{"compound": "amorphous SiO2 with 4.1 F per nm²", "system": "reaction RuO4 → RuO4 (which only trades O with the surface, and is left with no bond to it), 1.45 nm² cell", "method": "ωB97M-V//r2SCAN+rVV10", "remark": "not checked against measurements; a product has no bond to the surface, and might desorb; one patch of a glass that a learned potential made; other bonds change too; the slab has a lower form", "ΔE_r for forming the adsorbed products from the non-interacting reactants [eV]": -0.31}